Computed values

[r²SCAN] rhombohedral Cl₆GaIn₂Na (R-3): m_e* = 0.71 m0
[optPBE-vdW] tetragonal AuKSi₂ (P4/mmm) (remark: doubtful: the gap is so narrow that the bands may be inverted): m_e* = 0.41 m0
[GGA-PBEsol] monoclinic CsHTe₃ (P2₁): m_e* = 0.51 m0
[r2SCAN+D4] Ga2Al3As5 (Cm) (remark: doubtful): m_e* = 0.34 m0
[mTASK] Sr3GeO (Imma): m_e* = 0.21 m0
[r2SCAN+D3(BJ)-ATM] triclinic AlNaP₂S₅Se (P1): m_e* = 0.56 m0
[LDA] monoclinic Al₂ClCuSe₃ (Cm): m_e* = 0.20 m0
[LDA] tetragonal AgAlCaMgS₄ (I-4): m_e* = 0.25 m0
[rev-vdW-DF2] triclinic Ga₂MgSe₃Te (P1): m_e* = 0.17 m0
[WC] CaSnTe2 (P4/mmm) (remark: doubtful: the gap is so narrow that the bands may be inverted): m_e* = 0.09 m0
[GFN1-xTB (tight binding)] rhombohedral ordered Ge₀.₁₂₅Si₀.₈₇₅C (R3m): m_e* = 0.61 m0
[r²SCAN] trigonal Ga₃InS₂Te₂ (P3m1): m_e* = 0.18 m0
[r²SCAN] orthorhombic Hg₂MgSe₃ (Cmc2₁): m_e* = 0.08 m0
[r²SCAN] orthorhombic AlGa₃InSb₅ (Imm2): m_e* = 0.03 m0
[r²SCAN] Hg3Al3S3I2Br (P31m): m_e* = 0.28 m0
[AM05] monoclinic Bi₂NaRbS₄ (C2): m_e* = 0.31 m0